Calculated properties

r²SCAN+rVV10 predicts that one F atom on free-standing monolayer h-BN, single B vacancy with 3 rim atoms replaced by O (where it lands) has a harmonic wavenumber of the guest with the sheet held still (highest mode) of 622 cm-1, a harmonic wavenumber of the guest with the sheet held still (2nd highest mode) of 250 cm-1 and a harmonic wavenumber of the guest with the sheet held still (3rd highest mode) of 215 cm-1.

r2SCAN predicts that the V_N + 2H defect close to the interface of SiO2 on the polar faces of GaN (1.3 Å into the GaN from interface 1, the Ga face, (0001), of GaN against SiO2) (remark: one site in one model; the defect moves or rebonds away from this site; includes a wider rearrangement of the stack; not checked against measurements) has a binding energy (positive if bound) relative to 2 free H atoms (charge 0 before and after) of 4.25 eV and a binding energy (positive if bound) relative to 2 free H atoms (charge -1 before and after) of 4.98 eV.

r2SCAN predicts that an O atom (bonded to 2 In, 1 Ga and 1 Zn at 1.89 to 2.32 Å) in amorphous mixed oxide of indium, gallium and zinc in the atomic proportions 1:2:1 (defect-free, quenched sample 7) (remark: such values missed their lab check; a learned potential made the glass) has a quadrupole coupling C_Q of ¹⁷O of 2.84 MHz and a field-gradient asymmetry η of 0.59.

rev-vdW-DF2 gives the reaction Rh(acac)(cod)* → Rh(cyclo[CCH2CH2CHCHCH2CH2CH])(acac)* + H* on Rh(211) precovered with 1.1 acac per nm² (1.78 nm² cell, acac: acetylacetonate, cod: 1,5-cyclooctadiene) (remark: this method missed its lab check on clean surfaces' barriers; the clean surface was searched harder than the layer) an energy of the transition state less that on the clean surface, both relative to the gas of 0.04 eV.

HSE06-D3(BJ)//r²SCAN+rVV10 predicts that the ligand transfer F* + Al(CH3)3 → CH3* + AlF(CH3)2, which hands CH3 to a top Hf atom (originally bonded to 5 F and 3 O; already with 1 CH3 in place of as many F) on fluorinated monoclinic HfO2(-111), with 18.3 F per nm² (1.31 nm² cell) (remark: not checked against measurements; the starting surface has a lower form; the surface is metastable, as it has a lower form) has an adsorption energy before reaction (negative if bound) of -0.91 eV and a reaction energy (from the separated reactants to the separated products, in the surface's lowest form found) of 0.50 eV.

rev-vdW-DF2 predicts that a bilayer of WSSe (S-W-Se from the bottom) on WSSe (Se-W-S from the bottom) in AbA BcB stacking (under a vertical pressure of 2 GPa, sites lettered from the bottom, anions in capitals) (remark: not checked against measurements) has an electrostatic potential step (vacuum above minus below) of -103.9 mV, an interlayer shear mode of rigid layers of 21.6 cm-1, an interlayer breathing mode of rigid layers of 37.6 cm-1, a splitting of the top two valence bands at K of 113 meV and a mean electrostatic potential at the upper layer's atoms minus the lower's of -102.9 mV.

r2SCAN gives diffusion of the pair of substitutional S and a vacancy on Sc sites along the Σ5 (210)[001] symmetric tilt grain boundary in L12 Al3Sc (remark: not checked against measurements; a path might leave an antisite behind; a lower path may exist) a migration barrier (along [1-20]) of 2.27 eV.

r²SCAN+rVV10 gives an isolated Mo adatom on Al(111) with 25% Bi in the top layer (remark: this method missed its lab check on metal adatoms; a lower site may have been missed; the adatom is metastable, as it's lower once it enters or rearranges the surface; the adatom is partly embedded, or the surface buckles under it; the added element's arrangement is assumed) an adsorption energy from the free atom (negative if bound) of -3.813 eV.

HSE06 on r²SCAN geometries gives a Zn atom (bonded to 4 O at 1.93 to 2.12 Å) (the lower in coupling of 2 such) in amorphous Ga-Zn oxide (Ga:Zn = 1:5) (defect-free, quenched sample 5) (remark: such values missed their lab check; a learned potential made the glass) a quadrupole coupling C_Q of ⁶⁷Zn of -22.4 MHz.

optB88-vdW//rev-vdW-DF2 predicts that Ti(CH3CH(CH3)O)4* -> Ti(CH3CH(CH3)O)3* + CH3CH(CH3)O* on Si-terminated C54-TiSi2(111) with 4.4×10¹⁴ I cm⁻² preadsorbed (1.82 nm² cell) (remark: the same calculation in rev-vdW-DF2 missed its lab check on clean surfaces' barriers; the surface itself rearranges; the layer rearranges into a higher form than its reference, and a lower one may exist; only an estimate, as no saddle converged) has an activation barrier from the adsorbed reactant of 0.66 eV.

HSEsol gives a complex of a tin-on-zinc substitution and a copper-on-zinc substitution in zinc oxide (ZnO) (in its lowest form at each charge) (remark: not checked against measurements) a lowest principal value of the elastic dipole (positive if it expands the crystal) (charge +2, Fermi level at the valence band top) of 8.9 eV, a middle principal value of the elastic dipole (positive if it expands the crystal) (charge +2, Fermi level at the valence band top) of 12.0 eV and a highest principal value of the elastic dipole (positive if it expands the crystal) (charge +2, Fermi level at the valence band top) of 13.1 eV.

rev-vdW-DF2//r²SCAN+rVV10 gives the reaction Si-H* + WF6 → Si-WF5* + HF (ligand exchange on a hydrogen-ended surface) on 4H-SiC(0001), with one H on each top Si atom (0.98 nm² cell) (remark: not checked against measurements; on the hexagonally stacked one of this polytype's two terraces) an adsorption energy before reaction (negative if bound) of -0.19 eV, a reaction energy (from the separated reactants to the separated products) of 2.22 eV, a reaction energy (from the separated reactants to the adsorbed products, before desorption) of 2.37 eV and a desorption energy of the gaseous product of -0.15 eV.

HSE06 gives a silicon vacancy near the interface of HfO2/SiO2 on the (110) surface of Si (4.4 Å into the Si from interface 4, the lower (110) face of Si against SiO2, at a site bonded to 4 Si) (remark: one site in one model) a net spin moment (charge state -2) of 0.00 μB and a shortest distance across the vacancy, Si-Si (charge state -2) of 2.65 Å.

HSE06 on r²SCAN geometries gives a Ga atom (bonded to 4 O; 2.89 Å from the defect) at interstitial H (charge -1; as a hydroxyl; nearest metals In at 2.5 Å, Ga at 2.7 Å, In at 2.8 Å, In at 2.8 Å and Ga at 2.9 Å) in amorphous In-Ga mixed oxide with a molar In-to-Ga ratio of 2:1 (remark: such values missed their lab check; a learned potential made the glass; it may ionize in a larger cell; metals trap two of the electrons, and in HSE06 such forms are almost never as stable as charge +1; includes a lasting rearrangement of the glass) a quadrupole coupling C_Q of ⁷¹Ga of -17.1 MHz.

r2SCAN gives a Ga atom (bonded to 4 O; 3.66 Å from the defect) at an O vacancy holding one H (charge -1; as H on metal; the missing O was bonded to 1 Ga and 3 Zn; nearest metals Zn at 1.9 Å, Zn at 2.0 Å, Ga at 2.1 Å, Zn at 2.7 Å and Ga at 2.8 Å) in amorphous mixed oxide of indium, gallium and zinc in the atomic proportions 1:3:6 (remark: such values missed their lab check; a learned potential made the glass; metals trap two of the electrons, and in HSE06 such forms are almost never as stable as charge +1) a quadrupole coupling C_Q of ⁷¹Ga of 15.2 MHz and a field-gradient asymmetry η of 0.16.

r2SCAN predicts that As_Si at the coincidence-site-lattice interface between Si-terminated NiSi2(111) and N-terminated TiN(111) (one solute atom per 0.88 nm², matched at 7:12 surface cells, rotated by 10.9°, TiN strained by -2.8% and -2.8%) (remark: not checked against measurements; an idealized interface, with no sites tried inside the TiN; the conductor would break within itself first; the fracture surfaces are metastable) has a free-surface segregation energy from a substitutional site in bulk NiSi2 (negative if bound) (solute on the NiSi2 fracture surface) of -1.95 eV.

HSE06 predicts that a potassium-on-aluminum substitution in magnesium aluminate spinel (space group Fd-3m, no. 227) has an emission width at 300 K (electron capture at charge -1) of 0.74 eV.

ωB97M-V//ωB97X-D3(BJ) gives the gas-phase dissociation TeCl(OSiMe3)⁺ → Te(OSiMe3) + Cl⁺ (remark: not checked against measurements) a dissociation energy at 0 K of 7.71 eV.

HSE06 gives interstitial Fe in wurtzite AlN (space group P63mc) (charge +3, 1 unpaired electron) a distance from Fe to N (the 3 nearest N) of 2.00 Å, a stretching force constant between Fe and N (the 3 nearest N) of 6.6 eV/Å², a distance from Fe to N (the 4th to 6th nearest N) of 2.15 Å, a stretching force constant between Fe and N (the 4th to 6th nearest N) of 1.3 eV/Å², a distance from Fe to Al (the 3 nearest Al) of 2.22 Å and a stretching force constant between Fe and Al (the 3 nearest Al) of 11.7 eV/Å².

rev-vdW-DF2 predicts that CCHCCC on Al/Ru-terminated RuAl(110) (remark: this method missed its lab check) has a formation energy (against CH4(g) and H2(g)) of 6.97 eV.

LAK on r²SCAN geometries gives ZnTe (F-43m) with Li on 6.25% of the Zn sites (1.1×10²¹ cm⁻³) (periodic array of neutral dopants, at the undoped r2SCAN+rVV10 lattice, no spin-orbit coupling) (remark: not checked against measurements) an energy of the conduction valley at L relative to the band edge (undoped host) of 0.256 eV and a change on doping in the energy of the conduction valley at L relative to the band edge of -0.026 eV.

PBE0-D3(BJ) on r²SCAN+rVV10 geometries gives the reaction Si-N + H2S → Si-SH + H-N of one molecule with one Si-N bond in amorphous SiOCN network in which 11% of the atoms are hydrogen (simulation cell Si40O40N18C10H14) (at one 1.74 Å bond picked as typical, with the attacked Si bonded to 2 O and 2 N, and the leaving N to 3 Si at angles of 107° and 124° to the bond) (remark: not checked against measurements; the glass is a bond-switching model) an energy of the molecule beside the bond before it reacts (relative to the free gas and the empty glass) of -0.66 eV.

transition-state theory with Eckart tunneling on CCSD(T)//ωB97X-D3(BJ) predicts that the oxidative addition reaction Pt(CH2CHCH2)2 + HCl → PtH(CH2CHCH2)2Cl in the gas phase (remark: the same calculation in ωB97M-V missed its lab check on rates; may be far slower at low pressure; its basis overbinds saddles with such heavy atoms, so the barrier is probably too low) has a log10 of the rate constant in cm³ molecule⁻¹ s⁻¹ (100 °C, high-pressure limit) of -25.3, a log10 of the rate constant in cm³ molecule⁻¹ s⁻¹ (200 °C, high-pressure limit) of -22.7, a log10 of the rate constant in cm³ molecule⁻¹ s⁻¹ (300 °C, high-pressure limit) of -20.9 and a log10 of the rate constant in cm³ molecule⁻¹ s⁻¹ (400 °C, high-pressure limit) of -19.7.

LAK with a full core hole on r²SCAN geometries predicts that an O atom (neighbours Ga at 1.85 Å (which has 5 O), Zn at 1.89 Å (4 O), Ga at 1.89 Å (4 O)) in amorphous mixed oxide of indium, gallium and zinc in the atomic proportions 4:2:3 (defect-free, quenched sample 6, 1 eV broadening, energy scale calibrated to ZnO's measured peak) (remark: such values missed their lab check; a learned potential made the glass) has an onset of the O K-edge absorption (where the cross-section reaches 0.25 Mb) of 532.58 eV, a centroid of the O K-edge absorption (over 528 to 548 eV) of 538.63 eV, a peak energy of the O K-edge absorption (1st of 2 peaks) of 535.0 eV and a peak energy of the O K-edge absorption (2nd of 2 peaks) of 538.2 eV.

DD-r²SCAN predicts that a complex of a gallium-on-silicon substitution and a boron-on-silicon substitution in low quartz (silica) (in its lowest form at each charge) (remark: the supercell may bias an open shell's anisotropy; not checked against measurements) has a lowest principal value of the elastic dipole (positive if it expands the crystal) (charge -1, Fermi level at the valence band top) of -4.2 eV, a middle principal value of the elastic dipole (positive if it expands the crystal) (charge -1, Fermi level at the valence band top) of -0.9 eV and a highest principal value of the elastic dipole (positive if it expands the crystal) (charge -1, Fermi level at the valence band top) of 3.3 eV.

RPBE on rescaled r²SCAN geometries predicts that the V_C–B complex in cubic niobium carbide (NbC) (space group Fm-3m, no. 225) (B next to 6 Nb, including the vacancy's formation, B taken from α-rhombohedral B, removed C referred to the pure element) (remark: not checked against measurements; the defect's cell may have distorted, which slightly raises its energy) has a solution energy (without zero-point energy) of 0.15 eV.

HSE06 gives an O vacancy holding one H in amorphous In-W oxide (In:W = 5:1) (mean over 3 sites with 4 In around the site) (remark: a learned potential made the glass; not checked against measurements; in r2SCAN it would probably ionise first at some sites) a lowest single-hop barrier (charge +1, from H on metal to a hydroxyl) of 1.17 eV.

HISS predicts that hydrogen interstitial close to the amorphous La2O3/amorphous HfO2 interface (0.7 Å into the amorphous La2O3 from interface 1, bonded to 1 O at charge +1, bonded to 1 Hf + 2 La at charge -1) (remark: one site in one model; a metastable level in HSE06; not converged with the cell's size; the same calculation in HSE06 missed its lab check) has a transition level above valence band of amorphous La2O3 (0/-1) of 1.44 eV.

r²SCAN on r²SCAN+rVV10 geometries predicts that one NH3 molecule in amorphous GeS2 (at one cell's bottleneck, in a ring of 9 Ge and 9 S atoms, centred 2.21 Å from the nearest atom of the undisturbed glass, closest contact N to Ge 2.17 Å) (remark: not checked against measurements; a learned potential made the glass; a lower path may be missing; the top is approximate, as no saddle converged) has a barrier to permeation (highest point of the easiest path through the glass, relative to the free gas) of 0.06 eV and a barrier to diffusion (highest point of the easiest path through the glass, relative to the lowest site) of 1.10 eV.

PBEsol predicts that Al diffusion along the Σ13 (510)[001] symmetric tilt grain boundary in bcc Mo (remark: the same calculation in r2SCAN missed its lab check) has an energy of the substitutional Al above the most stable state of Al there of 0.00 eV, an energy of the pair of substitutional Al and a vacancy on Mo sites above the most stable state of Al there of 1.18 eV and an energy of the Al interstitial or interstitialcy above the most stable state of Al there of 0.82 eV.

HSE06 gives a complex of a manganese-on-gallium substitution and a magnesium-on-gallium substitution in gallium nitride (GaN) (charge -1, spin 2, about Cs symmetry, nucleus: Mg with 4 N at 2.03 to 2.09 Å, part of the defect, 3.13 Å from the atom with the most spin) (remark: the sign means little, as η is near 1) a quadrupole coupling eQVzz/h of ²⁵Mg of -3.14 MHz and a field-gradient asymmetry η of 0.92.

r2SCAN predicts that a Zn atom (bonded to 4 O; 3.40 Å from the defect) at an O vacancy holding one H (charge +1; as H on metal; the missing O was bonded to 2 In and 1 Ga; nearest metals In at 2.0 Å, Ga at 2.0 Å, In at 2.1 Å, Ga at 3.2 Å and Zn at 3.6 Å) in amorphous mixed oxide of indium, gallium and zinc in the atomic proportions 2:1:2 (remark: such values missed their lab check; a learned potential made the glass; includes a lasting rearrangement of the glass) has a quadrupole coupling C_Q of ⁶⁷Zn of -20.3 MHz and a field-gradient asymmetry η of 0.65.